[MS-B86bl] K3HWOS4 (space group Pmn21), iodine substitutional on sulfur (I_S) (site 2 of 3), substituted fraction x = 1/16: cell spin magnetic moment = 1 μ_B, max. atomic spin moment m_s = 0.546 μ_B
[HSE12s] PVS4 (space group C2/m), sheet, 2 layers: magnetic moment = 0.33 μB/atom
[r²SCAN+SOC] (101)-oriented Zr4AuAs surface (space group P4/mcc), film 8.4 angstroms in thickness: mean density of states in a window of roughly ±0.2 eV centred on E_F = 0.923 states/eV per atom
[r2SCAN] Ca3La5Se8 (space group R-3m), neutral missing selenium atom (v_Se) (next to 3 Ca and 3 La), 32-atom simulation cell: mean density of states in a window of roughly ±0.4 eV centred on E_F = 0.486 states/eV per atom
[r2SCAN] (110)-oriented Ba2SrMg surface (space group P4mm), film 9.0 angstroms in thickness: E_vac − E_F = 2.42 eV
[r²SCAN+rVV10] Mg4IrRh3 (space group R-3m): mean density of states in a window of roughly ±0.4 eV centred on E_F = 0.702 states/eV per atom
[MACE-MPA-0 (machine-learned potential)] (110)-oriented SrMoF6 surface (space group Fm-3m), film 9.2 angstroms in thickness: γ_surf = 0.60 J m⁻²
[PBEsol] Ti2TaCo3 (space group P4/mmm), hafnium substitutional on titanium (Hf_Ti), substituted fraction x = 1/8 (remark: doubtful: the cells may be in different spin or electronic states, so their differences needn't come from the stated change): spin polarisation near the Fermi level = -0.37 %, cell spin magnetic moment = 0.152 μ_B, max. atomic spin moment m_s = 0.211 μ_B
[HISS] WMo4S4Se6, sheet (remark: doubtful): E_vac − E_VBM = 6.23 eV
[r2SCAN] AgPS (space group Pnma), (100) surface, 11.8 Å film: γ_surf = 0.27 J m⁻²
[PBEsol] USbTe (space group P4/nmm), selenium substitutional on tellurium (Se_Te), substituted fraction x = 1/8: mean density of states in a window of roughly ±0.4 eV centred on E_F = 2.128 states/eV per atom, spin polarisation near the Fermi level = 85.84 %, cell spin magnetic moment = 20.3 μ_B, max. atomic spin moment m_s = 2.310 μ_B
[rev-vdW-DF2] FeRhSe2 (space group P-4m2), two-dimensional (2D) nanosheet, 3L: E_vac − E_F = 4.08 eV